With vdW-DF-C09, we obtain for hexagonal VRu$_3$ (P6$_3$/mmc) a volume of 13.3 Å3/atom.

With HSE06, we obtain for triclinic Cu$_2$HgBrCl$_2$I (P1) a volume of 28.6 Å3/atom.

Calculations on trigonal Hf$_2$Zr$_2$As (P$\bar{3}$m1) with HSEsol yield a volume of 21.7 Å3/atom.

With TM, we obtain for orthorhombic TaNb$_2$Cr$_2$Mo (Cmmm) (+2.4% isotropic strain within the (010) plane) a volume of 15.6 Å3/atom.

With r²SCAN, we obtain for monoclinic ordered CdSiP$_{0.5}$Sb$_{1.5}$ (C2) a volume of 27.8 Å3/atom.

With r2SCAN+D3(BJ)+SOC, we obtain for HgZn3Se2Te2 (P3m1) a volume of 26.7 Å3/atom.

Calculations on rhombohedral Mo$_3$Co$_3$Al$_2$ (R32) with PBEsol yield a volume of 13.1 Å3/atom.

Calculations on TiWP2 (P-3m1) with r²SCAN yield a volume of 14.7 Å3/atom.